DFT results

At the r²SCAN+D3(BJ)-ATM level, the perovskite GaYO3 (1 0 0) surface (5.5 Å film) shows a surface energy of 1.56 J/m².
At the DFT-PBEsol level, the Cd_Y defect (site 2 of 2) in YSi3 (I4/mmm) (1 in 8) (remark: doubtful) shows a density of states within about 0.4 eV of the Fermi level of 0.382 states/eV per atom.
According to DFT-HSE06, the Zn_Si defect in Al3FeSi2 (Pbcn) (1 in 8) (remark: doubtful: the average over energy may be far from the value at the Fermi level itself, and can even change the other way) has a density of states within about 0.4 eV of the Fermi level of 0.180 states/eV per atom.
At the r²SCAN-L level, the Se_Te defect (site 1 of 4) in MoTiTe4 (P-3m1) (1 in 24) (remark: doubtful: it includes the strain energy of another functional's geometry) shows a substitution energy of -0.73 eV.
At the optB86b-vdW level, the Sb_Hf defect in HfSrO3 (R-3c) (1 in 6) shows a net spin moment of the cell of 1 μB and a largest spin moment on one atom of 0.274 μB.
According to DFT-r2SCAN, the Pt2FeTi (1 0 0) surface (I4/mmm) (5.8 Å film) (remark: doubtful) has a density of states within about 0.2 eV of the Fermi level of 0.728 states/eV per atom, a spin polarisation near the Fermi level of -45.99 % and a largest spin moment on one atom of 3.342 μB.
According to SOGGA, Zn4AuAgTi2 (P4/mmm) (remark: doubtful: it includes the strain energy of another functional's geometry) has an energy of mixing from TiAuZn2 and TiAgZn2 in the P4/mmm structure of 5.441 meV/atom.
According to DFT (LDA), NiAl2O4 (I41/amd) has a density of states within about 0.4 eV of the Fermi level of 0.453 states/eV per atom, a spin polarisation near the Fermi level of -99.67 % and a largest spin moment on one atom of 1.567 μB.